Q: What does HSE06 on r²SCAN geometries give for a Zn atom (bonded to 4 O; 3.79 Å from the defect) at an O vacancy holding one H (charge +1; as H on metal; the missing O was bonded to 3 In and 2 Zn; nearest metals Zn at 1.9 Å, In at 2.1 Å, In at 2.5 Å, In at 2.7 Å and Zn at 2.7 Å) in amorphous In-Zn oxide (In:Zn = 1:2) (remark: such values missed their lab check; a learned potential made the glass)?
A: The ⁶⁷Zn quadrupolar coupling constant C_Q is -17.9 MHz.

Q: What does rev-vdW-DF2 give for SiH$_{3}$CH$_{3}$(ad) → SiH$_{2}$CH$_{3}$(ad) + H(ad) on Co/Si-terminated CoSi(100) precovered with CO at 3.4 × 10¹⁴ cm⁻² (1.17 nm² cell) (remark: this method missed its lab check on clean surfaces' barriers)?
A: The transition-state energy relative to the adsorbed reactant is 0.21 eV, the reverse activation barrier from the separately adsorbed products is 0.40 eV and the E$_{TS}$ relative to the gas-phase reactant is -1.20 eV.

Task: estimate the r²SCAN ΔSCF on r²SCAN+rVV10 geometries result for an N atom (bonded to 3 C, and to Si of the surface) of intact adsorbed NMe3 on bare (010) surface of NiSi (space group Pnma, b < a and b < c) (coverage 0.89 per nm²) (remark: not checked against measurements; the thin slab distorts; the surface is metastable, as it has a lower form).
Answer: core-level N 1s binding-energy shift (relative to N bonded to 3 C in gaseous NMe3, after adding the adsorbate-free surface's work function) 1.09 eV, initial-state part of the N 1s shift (relative to N bonded to 3 C in gaseous NMe3, after adding the adsorbate-free surface's work function) 3.74 eV and final-state (screening) part of the N 1s shift (relative to N bonded to 3 C in gaseous NMe3, after adding the adsorbate-free surface's work function) -2.65 eV

Task: estimate the r²SCAN+rVV10 result for polar Pca2₁ HfO$_{2}$ with cation-site fractions of 6.25% Y and 6.25% P (stress-free, one quasi-random Hf28Y2P2O64 cell, single domain, axis 1 the long one and 3 along the polarization as counted from fluorite) (remark: not checked against measurements).
Answer: elastic constant C$_{44}$ 62 GPa, elastic constant C$_{55}$ 34 GPa and elastic constant C$_{66}$ 84 GPa

Q: What does r²SCAN+rVV10 give for polar orthorhombic (Pca21) HfO2 with Er on 6.25% of the cation sites and compensating vacancies on 1.56% of the O sites (clamped to the polar phase's (111) plane at -2% biaxial strain, in its own lowest orientation, one quasi-random Hf30Er2O63 cell) (remark: not checked against measurements)?
A: The min(a$_{pc}$, b$_{pc}$, c$_{pc}$) is 5.008 angstrom, the intermediate pseudocubic lattice constant is 5.039 angstrom and the long-axis lattice parameter of the pseudocubic cell is 5.195 angstrom.

Task: estimate the r²SCAN+rVV10 result for ZrCl4 adsorbed on Si(111), with one F on each top Si atom (coverage 0.87 per nm², intact) (remark: not checked against measurements; an idealized termination; at best metastable, as a reacted form is lower in r2SCAN+rVV10).
Answer: adsorption energy E$_{ads}$ (negative = exothermic) -0.37 eV

Task: estimate the B3LYP-D4/C-PCM result for the intermediate in the aqueous oxidation of the Si-As bond of SiH2(OH)-AsH2 (a cluster model of arsenic-doped silicon) by H2O2 with HF (3 further explicit waters, etchant at 1 mol/L, its parts already together, multistep oxidation; at this point: adduct).
Answer: silicon–arsenic separation along the bond to the leaving group 2.526 angstrom

Task: estimate the r2SCAN result for substitutional vanadium on the silicon site adjacent to hydrogen at an interstitial site in 4H-SiC (4H polytype, charge +2, on the Si site with 4 C at 1.88 to 1.89 Å, atom: C with 1 H at 1.09 Å and 3 Si at 1.87 Å, 1.1 Å from the defect).
Answer: ground-state Bader charge of C -1.95 e and change in C Bader charge relative to the perfect crystal 0.78 e

Task: estimate the PBEsol ΔSCF on r²SCAN+rVV10 geometries result for an F atom (in C5HF6O2; bonded to C, and to Y of the surface) of reacted hexafluoroacetylacetone (enol) (split into C5HF6O2 (on Y) and H (on O)) on Y$_{2}$O$_{3}$(111) (bixbyite, clean surface) (coverage 0.52 per nm²) (remark: not checked against measurements; other products may be lower).
Answer: ΔE$_{B}$(F 1s) vs. F bonded to C in gas-phase Hhfac, mean of 3 alike atoms -0.91 eV

Q: What does optB88-vdW//rev-vdW-DF2 give for the reaction HfH(cyclo[CCHCHCHCH])Cp(NH)Cl* → HfH(cyclo[CCHCHCHCH])CpCl* + NH* on Hf/N-terminated HfN(100) (remark: the same calculation in rev-vdW-DF2 missed its lab check; the barrier may be too low, as DFT didn't follow the whole path)?
A: The transition-state energy relative to the adsorbed reactant is 2.07 eV.

Q: What does PBEsol on HSE06 geometries give for substitutional nickel on the magnesium site in Mg1 O1 (charge -1, spin 1/2, about D2h symmetry, nucleus: Mg with 6 O at 1.99 to 2.12 Å, 4.23 Å from the atom with the most spin, mean of 2 alike) (remark: not a gapped ground state in this method; the isotropic part lacks core polarization)?
A: The A$_{iso}$(²⁵Mg) is -0.91 MHz and the anisotropic ²⁵Mg hyperfine coupling constant b (A∥ = a + 2b) is -0.14 MHz.

Task: estimate the r2SCAN result for an In atom (bonded to 5 O at 2.06 to 2.30 Å) in amorphous In-Ga-Zn-O (In:Ga:Zn = 2:1:3) (defect-free, quenched sample 4) (remark: such values missed their lab check, which had only other elements; a learned potential made the glass).
Answer: ¹¹⁵In quadrupolar coupling constant C_Q -259 MHz and quadrupolar asymmetry 0.35

Task: estimate the r²SCAN on HSE06 geometries result for substitutional hafnium on the silicon site adjacent to substitutional sulfur on the oxygen site in α-quartz SiO$_{2}$ (P3$_{2}$21, #154) (charge -1, spin 1/2, about C1 symmetry, nucleus: S with 1 Si at 2.06 Å and 1 Hf at 2.42 Å, part of the defect, 2.42 Å from the atom with the most spin) (remark: this charge is never the stable one).
Answer: C$_{Q}$(³³S) -14.1 MHz and local spin population from Voronoi analysis 0.117 electrons

Task: estimate the LAK on r²SCAN geometries result for a Zn atom (bonded to 4 O; 3.37 Å from the defect) at an O vacancy holding one H (charge -1; as H on metal; the missing O was bonded to 2 In and 2 Zn; nearest metals Zn at 1.8 Å, Zn at 2.0 Å, In at 2.3 Å, In at 2.7 Å and Zn at 3.4 Å) in a-In-Zn-O (cation ratio In:Zn = 1:5) (remark: such values missed their lab check; a learned potential made the glass; it may ionize in a larger cell; metals trap two of the electrons, and in HSE06 such forms are almost never as stable as charge +1).
Answer: ⁶⁷Zn quadrupolar coupling constant C_Q 14.4 MHz

Task: estimate the PBEsol result for the amorphous phase of Mo$_{45}$Si$_{30}$O$_{25}$ (melt-quenched) (remark: its elements have begun to separate, so it may depend on the cell's size; a learned potential made the glass).
Answer: minimum O–O interatomic distance 2.27 angstrom, separation of the closest O–Si pair 1.57 angstrom, separation of the closest O–Mo pair 1.95 angstrom, minimum Si–Si interatomic distance 2.29 angstrom, separation of the closest Si–Mo pair 2.36 angstrom and minimum Mo–Mo interatomic distance 2.32 angstrom

Q: What does r2SCAN give for an O atom (bonded to 2 Ga and 2 Zn; 3.00 Å from the defect) at an O vacancy (charge +2; the missing O was bonded to 2 Ga and 1 Zn; nearest metals Ga at 1.9 Å, Ga at 2.0 Å, Zn at 2.0 Å, Zn at 3.2 Å and Ga at 3.3 Å) in a-Ga-Zn-O (cation ratio Ga:Zn = 2:1) (remark: not checked against measurements; a learned potential made the glass; includes a lasting rearrangement of the glass; without the cell's charged background, about 0.2 eV higher per unit of positive charge; with the core hole its sign may differ)?
A: The initial-state ΔBE(O 1s) vs. the O mean in the defect-free film is 0.50 eV and the defect-induced initial-state shift in the O 1s binding energy of the same atom is 0.17 eV.

Q: What does ωB97M-V//ωB97X-D3(BJ) give for the gas-phase ligand exchange Ni(CH2CHCH2)2 + SiCl(CH3)3 → Ni(CH2CHCH2)Cl + Si(CH2CHCH2)(CH3)3 (remark: not checked against measurements)?
A: The activation enthalpy at 298 K relative to the separated reactants on the singlet surface is 113.2 kJ mol⁻¹.

Task: estimate the r²SCAN on HSE06 geometries result for substitutional aluminum on the hafnium site adjacent to substitutional tungsten on the hafnium site in monoclinic HfO$_{2}$ (charge 0, spin 1/2, about C1 symmetry, nucleus: O with 1 W at 2.16 Å, 2 Hf at 2.16 to 2.37 Å, 1 Al at 2.18 Å and 1 O at 2.47 Å, 2.16 Å from the atom with the most spin) (remark: in a test radical the isotropic part was over 25% off the all-electron value).
Answer: isotropic hyperfine interaction with the oxygen-17 nucleus -2.98 MHz and ¹⁷O dipolar hyperfine coupling T (A∥ = a$_{iso}$ + 2T) -3.81 MHz

Q: What does transition-state theory with Eckart tunneling on ωB97M-V//ωB97X-D3(BJ) give for the protonolysis reaction Ti(CH$_{3}$O)Br$_{3}$(g) + CH$_{3}$OH(g) → Ti(CH$_{3}$O)$_{2}$Br$_{2}$(g) + HBr(g) (remark: this method missed its lab check on rates)?
A: The log₁₀ of the second-order rate constant (cm³ molecule⁻¹ s⁻¹) in the infinite-pressure limit at 100 °C is -16.8, the log₁₀ of the second-order rate constant (cm³ molecule⁻¹ s⁻¹) in the infinite-pressure limit at 200 °C is -16.3, the log₁₀ of the second-order rate constant (cm³ molecule⁻¹ s⁻¹) in the infinite-pressure limit at 300 °C is -15.9 and the log₁₀ of the second-order rate constant (cm³ molecule⁻¹ s⁻¹) in the infinite-pressure limit at 400 °C is -15.6.

Q: What does r²SCAN+rVV10 on rev-vdW-DF2 geometries give for an ordered monolayer of the sulfonic acid C6H6O3S (R-SO3H → RSO3* + H*, R = phenyl, H* on a surface anion) on bare β-Ga$_{2}$O$_{3}$(010) (4.37 molecules per nm², 3 per cell) (remark: not checked against measurements; the uncoated surface has a lower, rebuilt form)?
A: The energy of reaction per attached molecule starting from the unfunctionalised substrate and the gas (negative if downhill) is -3.16 eV.

Task: estimate the HSE06+D3(BJ)//r²SCAN+rVV10 result for the Co_n cluster (n = 4) on a clean wurtzite ZnO(10$\bar{1}$0) slab (lowest form found, unreacted with the surface) (remark: the same calculation in r2SCAN+rVV10 missed its lab check; rests on an intact structure that is metastable against reacting with the surface; the flat form isn't level).
Answer: energy gain per atom on clustering of isolated adatoms (positive if clustering is favorable) 0.41 eV, cluster binding energy per atom with respect to atoms in vacuum (> 0 if bound) 2.43 eV and fragmentation energy into adsorbed clusters of 2 and 2 atoms 1.46 eV

Task: estimate the LAK with a full core hole on r²SCAN geometries result for an O atom (neighbours Ga at 1.86 Å (which has 4 O), Ga at 1.90 Å (4 O), Zn at 2.05 Å (4 O), Zn at 2.10 Å (4 O)) in amorphous In-Ga-Zn oxide (In:Ga:Zn = 1:3:6) (defect-free, quenched sample 8, 1 eV broadening, energy scale calibrated to ZnO's measured peak) (remark: such values missed their lab check; a learned potential made the glass).
Answer: photon energy at which the O K-edge absorption cross section first reaches 0.25 Mb 533.45 eV, centre of gravity of the oxygen K-edge X-ray absorption spectrum over 528–548 eV 538.52 eV, O K-edge XAS peak position (1st of 3 peaks) 535.4 eV, hν at the 2nd of 3 O K-edge absorption maxima 537.7 eV and O K-edge XAS peak energy E$_{peak}$ (3rd of 3) 546.5 eV

Q: What does PBEsol at r²SCAN's lattice give for substitutional carbon on the nitrogen site adjacent to a vacancy on the nitrogen sublattice in B1 N1 (F$\bar{4}$3m, #216) (charge +2, Cs symmetry)?
A: The length of the shortest C–B bond at the defect center is 1.482 angstrom.

Q: What does HSE06 ΔSCF give for a Zn atom (bonded to 3 O at 1.84 to 2.02 Å; 3.5 Å from the defect's centre; 0.3 Å into the amorphous In3GaZn2O8 from the interface) at an In vacancy with added 2 H (charge -1; 2.0 Å into the amorphous In3GaZn2O8 from the interface) in a stack of amorphous Al2O3 on amorphous In3GaZn2O8 (remark: atoms' shifts narrowly missed their lab check; one small model of the interface)?
A: The Zn 2p binding energy shift with respect to the same atom without the defect is -0.21 eV.

Q: What does ωB97M-V//r²SCAN+rVV10 give for the ligand transfer F* + CCl4 → Cl* + CFCl3, which hands Cl to the added Zr atom (originally bonded to 6 F) on β-ZrF$_{4}$(100) with one ZrF$_{4}$ adunit (1.54 nm² cell) (remark: not checked against measurements)?
A: The binding energy of the reactant on the surface before reaction (negative if bound) is -0.38 eV, the net reaction energy including product desorption, relative to the separated reactants is 0.26 eV, the reaction energy before product desorption, relative to the separated reactants is -0.20 eV, the energy to desorb the gaseous product is 0.46 eV and the ΔE$_{rxn}$ (separated reactants → separated products, lowest-energy surface configuration found) is 0.07 eV.

Q: What does DD-r²SCAN give for substitutional chromium on the tin site in cassiterite (SnO$_{2}$) (in its lowest form at each charge) (remark: not checked against measurements)?
A: The V$_{rel}$ (q = -1, E$_{F}$ = VBM) is -3.5 Å^3 and the defect relaxation volume in charge state -1 at E$_{F}$ = E$_{CBM}$ is -12.1 Å^3.

Q: What does PBE0-D3(BJ) on r²SCAN+rVV10 geometries give for the reaction Ge-Se + NH3 → Ge-NH2 + H-Se of one molecule with one Ge-Se bond in GeSe glass (at one 2.4 Å bond picked as typical, with the attacked Ge bonded to 2 Se and 2 Ge, and the leaving Se to 2 Ge at an angle of 96° to the bond) (remark: a learned potential made the glass)?
A: The theoretical E$_{g}$(Γ) before the molecule arrives is 1.97 eV and the theoretical HOMO–LUMO gap of the reactant-complex cell at Γ is 1.91 eV.

Q: What does transition-state theory on rev-vdW-DF2 with r²SCAN+rVV10's prefactor give for an isolated Ge adatom on the bare GaN(10$\bar{1}$0) surface (remark: the same calculation in r2SCAN+rVV10 missed its lab check on barriers; the adatom is metastable, as it's lower once it enters or rearranges the surface; assumes that the spin changes freely along the path; the prefactor is assumed, and may be tenfold off)?
A: The single-path hopping rate in the second most favourable direction at 25 °C is 6.5e-17 s⁻¹, the single-path hopping rate in the second most favourable direction at 100 °C is 4e-11 s⁻¹, the single-path hopping rate in the second most favourable direction at 250 °C is 0.00016 s⁻¹ and the single-path hopping rate in the second most favourable direction at 400 °C is 0.74 s⁻¹.

Q: What does RPBE//r²SCAN+rVV10 give for the reaction Sn (second layer) + Ge (top layer) → Sn (top layer) + Ge (second layer) (direct exchange between the top two layers; the two bonded atoms swap places directly, with no adatom or vacancy to help) on Ge(001)-(2×1):Cl (2.56 nm² cell) (remark: not checked against measurements)?
A: The reaction energy ΔE is -0.25 eV.

Q: What does ωB97M-V//ωB97X-D3(BJ) give for gaseous PtF(acac) (name: (acetylacetonato)fluoroplatinum)?
A: The Pt 5d character of the vertically ionized orbital is 60 %, the F 2p character of the vertically ionized orbital is 16 %, the O 2p character of the vertically ionized orbital is 13 %, the C 2p character of the vertically ionized orbital is 10 % and the √⟨r²⟩ of the orbital emptied upon vertical ionization is 1.7 angstrom.

Q: What does HSE06 give for boron at a substitutional site adjacent to a carbon interstitial in C (Fd$\bar{3}$m, #227) (charge 0, spin 1/2, about Cs symmetry, nucleus: C with 4 C at 1.44 to 1.58 Å, 2.2 Å from the atom with the most spin, mean of 2 alike)?
A: The A(¹³C) principal value (smallest in magnitude) is 63.7 MHz, the intermediate-magnitude principal value of the ¹³C hyperfine tensor is 65.0 MHz, the ¹³C hyperfine principal value A$_{zz}$ (largest in magnitude) is 83.2 MHz and the core contribution to A$_{iso}$(¹³C) is -4.94 MHz.

Q: What does binary-encounter-Bethe (BEB) theory on G0W0 levels//ωB97X-D3(BJ) give for gaseous AsH2(tBu) (name: (tert-butyl)arsine) (remark: not checked against measurements)?
A: The E(σ$_{max}$) for electron-impact ionization is 68 eV.